N dangling bond (backed by two Si) near the interface of Si3N4 on GaN(1-100), 3.4 Å into the amorphous Si3N4 from interface 2, Fermi level at the VBM of GaN, against H2 molecules; HISS (remark: one site in one model; not checked against measurements); E_f from the H-passivated site, q = +1 0.05 eV; E_f from the H-passivated site, q = 0 2.39 eV; E_f from the H-passivated site, q = -1 5.08 eV